First-principles data

We ran vdW-DF-cx+U on YGdV2O6 (P4/mmm) (on the lattice of LaGdV2O6) and found that its electronic density of states near the Fermi level (within about 0.2 eV) is 0.670 states/eV per atom and its maximum spin magnetic moment on a single atom is 6.918 μ_B.
When PtIr (No. 221) (on the lattice of CoPt) is calculated with PBEsol, the electronic density of states near the Fermi level (within about 0.2 eV) is 1.276 states/eV per atom.
We ran LDA on CrCoNi2B4 (Pm) (+0.75% biaxial strain in the (001) plane) and found that its electronic density of states near the Fermi level (within about 0.2 eV) is 0.484 states/eV per atom.
When Ru7Ni3 (Amm2) (+1.6% biaxial strain in the (100) plane, other dimensions held) is calculated with r2SCAN, the electronic density of states near the Fermi level (within about 0.2 eV) is 1.114 states/eV per atom, the E(ε) − E(0) is 13.37 meV per atom and the average of the two in-plane principal stresses (tension taken as positive) is 10.25 GPa.
We ran LDA on TiN and found that its electronic density of states near the Fermi level (within about 0.2 eV) is 0.388 states/eV per atom, its average Fermi velocity is 7.563 10⁵ m/s, its polycrystalline shear modulus in the Voigt-Reuss-Hill approximation is 214.4 GPa, its VRH Young's modulus is 527.5 GPa, its C11 is 702.2 GPa and its C12 is 137.7 GPa. Measurements on it find a shear modulus of 192 GPa (cubic), a Young's modulus of 440 GPa, a C11 of 625 GPa (cubic) and a C12 of 165 GPa (cubic).
When Al2SrSi2 (No. 164) is calculated with PBE+D3, the electronic density of states near the Fermi level (within about 0.2 eV) is 0.135 states/eV per atom.
We ran PBE on tetragonal WSi2 (I4/mmm) (-1.2% uniaxial strain along [001]) and found that its electronic density of states near the Fermi level (within about 0.2 eV) is 0.083 states/eV per atom, its E(ε) − E(0) is 3.502 meV per atom and its axial stress under uniaxial loading (tensile positive) is -6.409 GPa.
When TiHf4C5 (No. 71) is calculated with LDA, the electronic density of states near the Fermi level (within about 0.2 eV) is 0.145 states/eV per atom.
When Al2CoCu (No. 225) is calculated with LDA, the electronic density of states near the Fermi level (within about 0.2 eV) is 0.495 states/eV per atom and the average Fermi velocity is 5.677 10⁵ m/s.
We ran PW91 on TiSi (No. 225) and found that its electronic density of states near the Fermi level (within about 0.2 eV) is 0.300 states/eV per atom and its average Fermi velocity is 3.418 10⁵ m/s.
We ran PBEsol on CrNbCN (R3m) and found that its electronic density of states near the Fermi level (within about 0.2 eV) is 0.408 states/eV per atom, its average Fermi velocity is 3.398 10⁵ m/s and its spin polarisation near the Fermi level is 10.42 %.
We ran BLYP on a sheet of SnMoTe4 and found that its electronic density of states near the Fermi level (within about 0.2 eV) is 0.719 states/eV per atom.
We ran PBEsol on GaAs (No. 194) and found that its electronic density of states near the Fermi level (within about 0.2 eV) is 0.416 states/eV per atom and its energy relative to zinc blende is 275.7 meV per atom.
We ran BLYP on WRu2Al (Fm-3m) and found that its electronic density of states near the Fermi level (within about 0.2 eV) is 1.113 states/eV per atom and its average Fermi velocity is 2.282 10⁵ m/s.
When In3PdNi2 (No. 65) (at 6 GPa) is calculated with PBEsol, the electronic density of states near the Fermi level (within about 0.2 eV) is 0.467 states/eV per atom.
We ran PBEsol on SiC (No. 194) and found that its electronic density of states near the Fermi level (within about 0.2 eV) is 0.116 states/eV per atom and its energy relative to the P3m1 phase is 486.6 meV per atom.
When NiIr2Si6 (No. 71) is calculated with RPBE, the electronic density of states near the Fermi level (within about 0.2 eV) is 0.249 states/eV per atom.
We ran revPBE on TiLaO3 (No. 156) (on the lattice of LaLuO3) and found that its electronic density of states near the Fermi level (within about 0.2 eV) is 0.581 states/eV per atom, its spin polarisation near the Fermi level is 97.81 % and its maximum spin magnetic moment on a single atom is 0.784 μ_B. Experimentally, unstrained TiLaO3 (Pnma) has an ordered moment of 0.45 μB (for Ti, 10 K, G-type antiferromagnet, powder neutron diffraction).
We ran LAK on Mo3NbC2N2 (No. 6) (-2.4% biaxial strain in the (010) plane, other dimensions held) and found that its electronic density of states near the Fermi level (within about 0.2 eV) is 0.262 states/eV per atom.
We ran LDA on NbHfPb2O6 (No. 123) and found that its electronic density of states near the Fermi level (within about 0.2 eV) is 0.353 states/eV per atom.
We ran PBEsol on Ag2YP2 (No. 139) and found that its electronic density of states near the Fermi level (within about 0.2 eV) is 0.377 states/eV per atom.
We ran PBE on CuNiIr (No. 156) and found that its electronic density of states near the Fermi level (within about 0.2 eV) is 1.182 states/eV per atom, its average Fermi velocity is 2.779 10⁵ m/s, its spin polarisation near the Fermi level is -15.91 % and its maximum spin magnetic moment on a single atom is 0.492 μ_B.
We ran LDA on Sn2SSe3 (No. 156) (remark: doubtful: it relaxed to a cell whose proportions differ from the given one's by over 8%) and found that its electronic density of states near the Fermi level (within about 0.2 eV) is 0.419 states/eV per atom.
We ran PBEsol on Cu3HfO4 (No. 10) (at 1.5 GPa) and found that its electronic density of states near the Fermi level (within about 0.2 eV) is 0.416 states/eV per atom, its spin polarisation near the Fermi level is -58.68 % and its maximum spin magnetic moment on a single atom is 0.482 μ_B.